Cd5HgO6 (#12) | HSE06 + SOC | hole effective mass along the heaviest direction 6.2 m_e | hole DOS effective mass 2.2 m_e | effective density of states at the valence band edge at 300 K 8e+19 per cm³
hexagonal GeSb2Te4 (R-3m) | HSE06 + SOC | hole effective mass along the heaviest direction 0.62 m_e | hole DOS effective mass 0.10 m_e | effective density of states at the valence band edge at 300 K 8.3e+17 per cm³
FeSb2O6 (#136) | HSE06 | hole effective mass along the heaviest direction 18 m_e | hole DOS effective mass 8.3 m_e | effective density of states at the valence band edge at 300 K 6e+20 per cm³
SnSb2Te4 (#166) | HSE06 + SOC | hole effective mass along the heaviest direction 0.30 m_e | hole DOS effective mass 0.085 m_e | effective density of states at the valence band edge at 300 K 6.2e+17 per cm³
zinc sulphide (#156) | HSE06 + SOC | hole effective mass along the heaviest direction 1.8 m_e | hole DOS effective mass 1.4 m_e | effective density of states at the valence band edge at 300 K 4e+19 per cm³ [measured: ZnS (phase not stated): hole mass 0.59 m_e]
SbSe2 (C2/m) | HSE06 + SOC | hole effective mass along the heaviest direction 2.3 m_e | hole DOS effective mass 0.67 m_e | effective density of states at the valence band edge at 300 K 1.4e+19 per cm³
IrMgO4 (#14) | HSE06 | hole effective mass along the heaviest direction 8.8 m_e | hole DOS effective mass 3.2 m_e | effective density of states at the valence band edge at 300 K 1.5e+20 per cm³
Ti2In2MnS6 (#12) | HSE06 | hole effective mass along the heaviest direction 1.6 m_e | hole DOS effective mass 0.39 m_e | effective density of states at the valence band edge at 300 K 6.1e+18 per cm³
SnZnCuAgTe4 (#82) | HSE06 + SOC | hole effective mass along the heaviest direction 0.42 m_e | hole DOS effective mass 0.36 m_e | effective density of states at the valence band edge at 300 K 5.5e+18 per cm³
Bi2Se2S (#166) | HSE06 + SOC | hole effective mass along the heaviest direction 0.26 m_e | hole DOS effective mass 0.13 m_e | effective density of states at the valence band edge at 300 K 1.2e+18 per cm³
IrBiO4 (#14) | HSE06 | hole effective mass along the heaviest direction 1.9 m_e | hole DOS effective mass 2.4 m_e | effective density of states at the valence band edge at 300 K 9.3e+19 per cm³
vanadium dioxide(B) | HSE06 | hole effective mass along the heaviest direction 21 m_e | hole DOS effective mass 3.6 m_e | effective density of states at the valence band edge at 300 K 1.7e+20 per cm³
Ru2SrO8 (#148) | HSE06 | hole effective mass along the heaviest direction 16 m_e | hole DOS effective mass 11 m_e | effective density of states at the valence band edge at 300 K 9.1e+20 per cm³